Calculated properties

| formula | method | remark | ΔH_r at 298 K [eV] |
|---|---|---|---|
| reaction MoI4(g) + 3/2 Si2H6(g) → MoSi2(s) + SiI4(g) + 9/2 H2(g) | ωB97M(2) with measured sublimation enthalpies and rev-vdW-DF2's formation energy of the solid | the same calculation in ωB97M-V missed its lab check | -4.32 |